r2SCAN+rVV10 on rev-vdW-DF2 geometries run on unmodified cobalt (0001), ordered monolayer of the thiol C6H5F9S (R-SH → RS* + ½ H2, R = 1H,1H,2H,2H-perfluorohexyl), areal density 3.81 nm⁻², 2-molecule supercell (remark: not checked against measurements; uncertain by about 0.2 μB) finished: ΔM_spin of the FM slab upon adsorption = 0.1 μB per molecule
BEEF-vdW on rev-vdW-DF2 geometries run on unmodified nickel (111), ordered monolayer of the thiol C11H22S (R-SH → RS* + ½ H2, R = undec-10-enyl), areal density 5.5 nm⁻², 2-molecule supercell (remark: not checked against measurements; uncertain by about 0.2 μB) finished: ΔM_spin of the FM slab upon adsorption = -0.3 μB per molecule